Simulation summary

| Compound | Case | Functional | Remark | Total energy minus the combined energy of 0.75 BaTiO₃ and 0.25 BaSnO₃, each in the perovskite structure [meV per formula unit] |
|---|---|---|---|---|
| a (001) superlattice of perovskite BaTiO3 and BaSnO3 | 3 and 1 cation planes in turn, stress-free | r2SCAN+rVV10 | not checked against measurements | 6.1 |